First-principles data

Crystal	Symmetry	Case	Functional	Remark	Result
tetragonal Cd₆LaSc	P4/mmm	biaxially strained by +0.8% in the (001) plane	r²SCAN	-	lattice constant a 5.064 Å; lattice constant c 7.199 Å; density 7.721 g/cm³; mean distance to the nearest neighbour 3.063 Å; shortest distance from La to its first shell of neighbours 3.201 Å; longest distance from La to its first shell of neighbours 3.600 Å
tetragonal AsS₄Sc	I-4	-	GGA-PBEsol	doubtful	mean electronic relative permittivity 7.923; long-wavelength refractive index (mean over directions) 2.815
monoclinic C₃H₃BrN₂O₃	P2₁/m	biaxially strained by +0.5% in the (001) plane	LDA	doubtful	hole mass (harmonic mean over directions) 2.905 m_e
LiMnSb	P4/nmm	-	r²SCAN	not the ground state	density of states within about 0.2 eV of the Fermi level 0.266 states/eV per atom; spin polarisation near the Fermi level -53.81 %; largest spin moment on one atom 4.563 μB
cubic Os₂Sc	Fd-3m	using the NpOs₂ cell parameters	MACE-MPA-0 (machine-learned potential)	-	shear modulus (Hill average) 81.21 GPa; Young's modulus (Hill average) 214.7 GPa; elastic constant C11 307.0 GPa; elastic constant C12 148.4 GPa; elastic constant C44 82.50 GPa; Poisson's ratio (Hill average) 0.322
cubic N₂TlV	Fd-3m	-	GGA-PBEsol	doubtful	hole mass (harmonic mean over directions) 0.271 m_e
SrMg2Sb2O8	P-3	on the lattice of SrMg2P2O8	mBJ	-	mean electron mass 0.67 m_e
rhombohedral Co₉MoTa₂	R3m	-	EAM (force field)	-	volume 12 Å³/atom
rhombohedral Hf₃O₈Sc₅	R-3m	-	r²SCAN+rVV10	-	density of states within about 0.4 eV of the Fermi level 0.395 states/eV per atom
orthorhombic La₃PbTe₄	Cmmm	-	GGA-PBEsol	-	energy of formation -1.2 eV/atom
rhombohedral FePd₄Si₂	R-3m	-	GGA-PBEsol	-	energy of formation -0.4 eV/atom
monoclinic Ge₂NaS₄Y	P2/m	-	LDA	doubtful	hole mass (harmonic mean over directions) 0.545 m_e
Sc4Mn2Fe2Si3Ge	Pm	+3% biaxial strain in the (010) plane	HSE	-	net moment 1.1 μB/atom
triclinic C₁₀H₁₂Br₂CuN₄O₂	P-1	1 GPa	optB86b-vdW	-	net moment 0.0 μB/atom
orthorhombic AgF₂K	Pmma	-	SevenNet-0 (machine-learned potential)	without LO-TO splitting	top optical phonon 283 cm-1
rhombohedral BC₃Ga₄V₈	R3m	-	v2-sregTM	-	density of states within about 0.4 eV of the Fermi level 0.522 states/eV per atom
trigonal Ir₄Si₅V	P3m1	-	MACE-MPA-0 (machine-learned potential)	-	bulk modulus 176 GPa
orthorhombic AgHfS₄Sc	Imma	-	PET-MAD-S 1.6 (machine-learned potential)	-	volume 22 Å³/atom
triclinic C₁₈H₁₀Se₄	P-1	using the C₁₈H₁₀Te₄ cell parameters	B3PW91	-	theoretical band gap 1.3 eV
rhombohedral Ba₃Pd₈Pt	R-3m	using the Ca₃PtPd₈ cell parameters	PET-OMAD-S (machine-learned potential)	-	elastic constant C44 52.51 GPa; Poisson's ratio (Hill average) 0.356; longitudinal speed of sound in a polycrystal 4.543 km/s; transverse speed of sound in a polycrystal 2.148 km/s; elastic Debye temperature 275.3 K
orthorhombic Al₆HfTiTl₄	Pmm2	-	r²SCAN	-	density 8.077 g/cm³; mean distance to the nearest neighbour 2.768 Å
monoclinic BeSe₂	C2/m	2 GPa	PBEsol+D3	-	density of states within about 0.2 eV of the Fermi level 0.202 states/eV per atom; mean Fermi velocity 4.598 10⁵ m/s; enthalpy relative to the Pnnm structure 97.14 meV/atom
monoclinic Cd₆SSe₄Te	C2/m	-	revTPSS	doubtful: it includes the strain energy of another functional's geometry	energy of formation -0.4 eV/atom
rhombohedral C₃Mo₂Zr₂	R-3m	-	PET-OMat-S (machine-learned potential)	-	lowest optical phonon at the zone centre (negative if imaginary) -29.42 cm⁻¹